HfRu2IrO8 [Immm, no. 71] by GGA-PBEsol -> DOS within ~0.4 eV of EF 0.604 states/eV per atom
In [R-3m, no. 166], (0001) facet, thickness t = 9.8 Å by GGA-PBE -> DOS within ~0.2 eV of EF 0.514 states/eV per atom
TiNiGe [Pnma, no. 62], (001) facet, thickness t = 7.1 Å by SevenNet-l3i5 (machine-learned potential) -> specific surface energy 1.86 J/m2
CaPdPb [P-62m, no. 189], neutral Pd-site vacancy (next to 3 Ca and 6 Pb), 27-atom simulation cell by r²SCAN -> DOS within ~0.4 eV of EF 0.454 states/eV per atom
TaSbO5 [Pm, no. 6] by BLYP (remark: doubtful) -> V/N 14.9 A^3/atom
HgTe [P3_221, no. 154], (10-10) facet, thickness t = 9.6 Å by GGA-PBE -> E_vac − E_CBM 4.10 eV [measured: HgTe (F-43m): electron affinity 5.5 eV]
Ni2Al5 [P63/mmc], Fe substituting for Ni (9-fold site), 1 in 8 by SCAN -> DOS within ~0.4 eV of EF 0.338 states/eV per atom
Pt2AgZn [P4/mmm, no. 123], (110) facet, thickness t = 4.0 Å by r²SCAN -> WF 5.07 eV
CuGaS2 [Pmn2_1, no. 31], (100) facet, thickness t = 7.5 Å by r2SCAN+D3(BJ)-ATM -> calculated VBM–CBM gap 1.57 eV [measured: bulk CuGaS2 (phase not stated): band gap 2.4 eV (approximate)]
InGaN2 [P-4m2] by GGA-PBE -> GH 71.66 GPa, E_Hill 184.1 GPa, enthalpy of mixing ΔH_mix from the F-43m end members InN and GaN 48.17 meV atom⁻¹, νH 0.284, vL (polycrystal) 6.100 km/s, aggregate shear-wave velocity VS 3.349 km/s
GeSi9 [R3m, no. 160], Ga incorporated on the Ge sublattice, sublattice concentration 1/4 by HSE -> calculated HOMO-LUMO energy gap ΔEHL 0.000 eV
IrCoGeSi [P21] by GGA-PBEsol -> DOS within ~0.2 eV of EF 0.306 states/eV per atom